DFT-PBEsol predicts that the band of the O-H stretch of OH bonded to Si (one mode per cell) at the reacting site after the step O-HfCl3* + H2O2 → O-HfCl2(OOH)* + HCl (earlier: HfCl4 binds at O-H and loses Cl as HCl) on (101) surface of α-cristobalite SiO<sub>2</sub> with 4.9 Q³ silanols/nm² (simulation cell of 1.6 nm²) (remark: not checked against measurements; the product may have lower forms; rough, from few k-points) has an infrared intensity (per cell, summed over both in-plane directions) of 420 km/mol.